DFT results

r2SCAN gives S_Cu at the Al-terminated θ-CuAl$_2$(001)/Ta-terminated WC-type TaN(0001) coincidence interface (most stable site, one solute atom per 1.08 nm², matched at 3:15 surface cells, rotated by 15°, TaN strained by 0.1% and -3.7%) (remark: an idealized interface, with no sites tried inside the TaN) a smallest S-Cu spacing around the S solute of 2.20 angstrom, a smallest S-Al spacing around the S solute of 2.26 angstrom, a Bader partial charge of the S impurity atom of -1.70 e and a Voronoi cell volume of the S solute of 16.8 Å^3.